Simulation summary

r2SCAN+rVV10 predicts that atomic H adsorbed on fluorinated rutile TiO2(110), with 5.2 terminal F and 5.2 bridging F per nm² (θ = 0.87 nm⁻²) (remark: a self-trapped state could be lower; the gap nearly closes, so it's sensitive to the cell and method; the surface is metastable, as it has a lower form) has a shortest interfacial H-F bond, adsorbate H to substrate F of 1.01 Å.